1. AuK5O2Se in P4/mmm, No. 123: r2SCAN+rVV10 shifted to the HSE06 gap computed blueshift of the absorption onset from the bandgap 0.53 eV, direct optical absorption onset E_onset at 10 μm⁻¹ 3.99 eV, α_dir(589 nm) 0.00 per μm, theoretical maximum power conversion efficiency of a 0.5 μm thick solar cell from direct absorption 2.7 %
2. Cl4CsF in C2/m, No. 12: r2SCAN+rVV10 shifted to the HSE06 gap computed blueshift of the absorption onset from the bandgap 0.06 eV, direct optical absorption onset E_onset at 10 μm⁻¹ 3.92 eV, α_dir(589 nm) 0.00 per μm, theoretical maximum power conversion efficiency of a 0.5 μm thick solar cell from direct absorption 0.1 %